Q: What does MACE-MPA-0 (machine-learned potential) give for Mn2CoNi9 (P-3m1)?
A: The lowest optical phonon frequency at Γ (imaginary shown as negative) is 120.8 cm-1.

Q: What does r2SCAN give for half-Heusler ZrPtPb?
A: The lowest optical phonon frequency at Γ (imaginary shown as negative) is 141.0 cm-1, the direction-averaged lattice contribution to the thermal conductivity at 300 K is 10.90 W/(m·K) and the mean phonon thermal conductivity κ_ph at 300 K, excluding phonon-isotope scattering is 11.04 W/(m·K).

Task: estimate the HSE06 result for Mg2CdHg4S7 (R3m) (+0.5% biaxial strain in the (0001) plane).
Answer: lowest optical phonon frequency at Γ (imaginary shown as negative) 18.86 cm-1

Task: estimate the PBEsol result for In2Ga2AlAs5 (I-4m2) (lattice parameters set to In2Ga2AlSb5 values).
Answer: lowest optical phonon frequency at Γ (imaginary shown as negative) 43.58 cm-1

Q: What does PET-OMat-S (machine-learned potential) give for Hf2Zn2Sn (Cmmm)?
A: The lowest optical phonon frequency at Γ (imaginary shown as negative) is 56.08 cm-1.

Task: estimate the r2SCAN result for MoN2 (P63/mmc).
Answer: lowest optical phonon frequency at Γ (imaginary shown as negative) 160.0 cm-1, direction-averaged lattice contribution to the thermal conductivity at 300 K 119.2 W/(m·K), lattice thermal conductivity κ_⊥ (normal to c) at 300 K 113.9 W/(m·K), κ_L,c(300 K) 129.7 W/(m·K) and mean phonon thermal conductivity κ_ph at 300 K, excluding phonon-isotope scattering 167.6 W/(m·K)

Task: estimate the MACE-MPA-0 (machine-learned potential) result for ε-FeSi-type nickel monosilicide.
Answer: lowest optical phonon frequency at Γ (imaginary shown as negative) 138.1 cm-1

Q: What does r2SCAN give for wurtzite BeS (P63mc)?
A: The lowest optical phonon frequency at Γ (imaginary shown as negative) is 165.8 cm-1, the direction-averaged lattice contribution to the thermal conductivity at 300 K is 120.4 W/(m·K), the lattice thermal conductivity κ_⊥ (normal to c) at 300 K is 121.2 W/(m·K), the κ_L,c(300 K) is 118.8 W/(m·K) and the mean phonon thermal conductivity κ_ph at 300 K, excluding phonon-isotope scattering is 129.4 W/(m·K).

Task: estimate the PBEsol result for baddeleyite-type titania (P2_1/c) (under biaxial strain of +1.5% in the (001) plane).
Answer: lowest optical phonon frequency at Γ (imaginary shown as negative) 139.3 cm-1

Task: estimate the GFN1-xTB (tight binding) result for 3R-niobium disulphide (remark: doubtful: it relaxed to a cell whose proportions differ from the given one's by over 8%).
Answer: lowest optical phonon frequency at Γ (imaginary shown as negative) 153.6 cm-1

Task: estimate the r2SCAN result for Rb2Ga2SiGe (P-6m2) (under biaxial strain of +3% in the (0001) plane).
Answer: lowest optical phonon frequency at Γ (imaginary shown as negative) 43.74 cm-1

Q: What does SevenNet-0+D3(BJ) (machine-learned potential) give for ZrAs2O6F2 (P-3m1) (on the lattice of ZrP2O6F2)?
A: The lowest optical phonon frequency at Γ (imaginary shown as negative) is -96.82 cm-1.